Calculated properties

| compound | case | method | remark | result |
|---|---|---|---|---|
| amorphous Si3N4 surface with 4.3 NH2 nm⁻² and 4.3 NH nm⁻² | reaction Mo(CO)6 → Mo(CO)5* + CO, 1.16 nm² surface unit cell, gas-phase pressure of 10 Pa | transition-state theory on HSE06-D3(BJ)//r2SCAN+rVV10 | r2SCAN+rVV10 missed its lab check on sticking probabilities; its edge-sharing tetrahedra may be unusually reactive; one patch of a glass that a learned potential made; the slab has a lower form | log10 of the net rate per site in s⁻¹, ignoring competing reactions (150 °C) -6.9; log10 of the net rate per site in s⁻¹, ignoring competing reactions (250 °C) -5.7; log10 of the net rate per site in s⁻¹, ignoring competing reactions (350 °C) -4.8; log10 of the net rate per site in s⁻¹, ignoring competing reactions (450 °C) -4.1 |
| non-crystalline SiO2 with 4.1 surface OH groups per square nanometer | reaction O-[C4H12NSi]* + MoO2Br2 → O-MoOBr2(O[C4H12NSi])* at a full inhibitor layer of bis(dimethylamino)dimethylsilane (bound by SiMe2(NMe2)2 + H* → SiC4H12N* + C2H7N; 2.1 per nm²), 1.45 nm² surface unit cell, gas-phase pressure of 10 Pa | transition-state theory on optB88-vdW//r2SCAN+rVV10 | not checked against measurements; one patch of a glass that a learned potential made; the product can fall back, so it assumes a further step that takes 1 s; the slab has a lower form; with estimated vibrations | log10 of the net rate per site in s⁻¹, ignoring competing reactions (250 °C) -11.3; log10 of the net rate per site in s⁻¹, ignoring competing reactions (400 °C) -12.0; log10 of the net rate per site in s⁻¹, ignoring competing reactions (550 °C) -12.4 |
| bare Ru(0001) | reaction Hf(NMe2)4 → Hf(NMe2)3* + NMe2* (Hf(NMe2)4 = tetrakis(dimethylamido)hafnium) at a full inhibitor layer of 1,2,4-triazole (bound by triazole → C2H3N3*; 3.8 per nm²), less one molecule per cell,, 1.57 nm² cell, gas at 10 Pa | transition-state theory on rev-vdW-DF2//r2SCAN+rVV10 | not checked against measurements; from a constrained structure, not a true saddle; the inhibitors move aside, over an unknown barrier; the product can fall back, so it assumes a further step that takes 1 s; the rate leaves out the wait in a deeper state, so may be far too fast; the top may be a constrained point on the way into the layer; with estimated vibrations | log10 of the net rate per site in s⁻¹, ignoring competing reactions (150 °C) -1.0; log10 of the net rate per site in s⁻¹, ignoring competing reactions (250 °C) -4.6; log10 of the net rate per site in s⁻¹, ignoring competing reactions (350 °C) -7.1 |
| bare W(110) slab | reaction FC6H4NH2 → C6H5FN* + H* (by N-H scission), 1.13 nm² surface unit cell, gas-phase pressure of 10 Pa | transition-state theory on rev-vdW-DF2//r2SCAN+rVV10 | this method missed its lab check on sticking probabilities; assumes that the H is carried off | log10 of the net rate per site in s⁻¹, ignoring competing reactions (150 °C) 4.3; log10 of the net rate per site in s⁻¹, ignoring competing reactions (250 °C) 4.3; log10 of the net rate per site in s⁻¹, ignoring competing reactions (350 °C) 4.3; log10 of the net rate per site in s⁻¹, ignoring competing reactions (450 °C) 4.3 |